Computed values

Calculations on Ca2Pd17 in R-3m with r2SCAN yield a reflectance at 450 nm of 57 %, a reflectance at 550 nm of 61 %, a reflectance at 633 nm of 65 % and a reflectance at 650 nm of 65 %.
With r2SCAN, we obtain for La₂Pd₃ in Cmce a reflectance at 450 nm of 47 %, a reflectance at 550 nm of 45 %, a reflectance at 633 nm of 52 % and a reflectance at 650 nm of 52 %.
With r2SCAN, we obtain for Hf₄RuIr₃ in I4/mmm a reflectance at 450 nm of 43 %, a reflectance at 550 nm of 46 %, a reflectance at 633 nm of 51 % and a reflectance at 650 nm of 52 %.
With r2SCAN+rVV10, we obtain for La₄BiNS₂ in Cmcm a reflectance at 450 nm of 32 %, a reflectance at 550 nm of 29 %, a reflectance at 633 nm of 26 % and a reflectance at 650 nm of 26 %.